Computed values

At the r2SCAN meta-GGA level, the As_{i} defect in fluorite CaF2 (remark: a lower state may be missing; the spin is unsure; this charge state isn't settled) shows a local magnetic moment on the As atom in charge state +4, within its PAW sphere of 0.30 μ_B, a local magnetic moment on the As atom in charge state +2, within its PAW sphere of 0.41 μ_B, a local magnetic moment on the As atom in charge state 0, within its PAW sphere of 0.41 μ_B and a local magnetic moment on the As atom in charge state -2, within its PAW sphere of 0.39 μ_B.
At the r2SCAN meta-GGA level, the As_{O} defect in HfO4Zr (P2_1, No. 4) (an ordered alloy, on the 2a site with 2 Zr + 1 Hf + 1 O neighbours at a mean 2.21 Å) shows a local magnetic moment on the As atom in charge state 0, within its PAW sphere of 0.35 μ_B.